DFT results

r2SCAN run on Cu2HgSiSe2S2 (C2) finished: rms displacement along one axis at 298 K (Cu) = 0.133 Å, rms displacement along one axis at 298 K (Hg) = 0.145 Å, rms displacement along one axis at 298 K (Si) = 0.088 Å, rms displacement along one axis at 298 K (Se) = 0.100 Å, rms displacement along one axis at 298 K (S) = 0.100 Å
HSE06 run on Hf2RuPdBi2 (I-42d), O on Bi's site finished: transition level above valence band (0/-1) = 0.00 eV, transition level below conduction band (0/-1) = 0.55 eV, transition level above valence band (-1/-2) = 0.41 eV, transition level below conduction band (-1/-2) = 0.14 eV